Formula	Space group	Case	Method	Result
Hf5Ge3	P63/mcm	Pb on the Hf site (8-fold site), site fraction 1/20	DFT-PBEsol	density of electronic states g(E) within roughly 0.4 eV on either side of the Fermi level 0.539 states/eV per atom
Ga6Al15Si2P19	Cm	two dopants in close proximity	optPBE-vdW	calculated largest energy gap near the Fermi level 0.730 eV; calculated HOMO-LUMO energy gap ΔE_HL 0.000 eV
Ta3Ni	Pm-3n	Hf substituting for Ta, 1 in 24	DFT-r2SCAN	a-axis lattice constant 5.073 angstrom; mean distance between the dopant and its 14 nearest neighbours 2.970 angstrom; change in average atomic volume 0.504 %
Rb2AgBiCl6	I4/m	(100) surface, 7.3 Å film	HISS	calculated smallest valence-to-conduction band gap at the same k-point 4.497 eV